Computed values

crystal, symmetry, case, functional, remark, isotropic ³¹P hyperfine coupling a [MHz], axial ³¹P hyperfine coupling b (A∥ = a + 2b) [MHz]
zinc-blende GaP, F-43m, "Hf on Ga's site, charge -1, spin 1, about C3v symmetry, nucleus: P with 4 Ga at 2.35 to 2.36 Å, 5.98 Å from the atom with the most spin, mean of 6 alike", r2SCAN on HSE06 geometries, the isotropic part lacks core polarization, 13.2, 0.91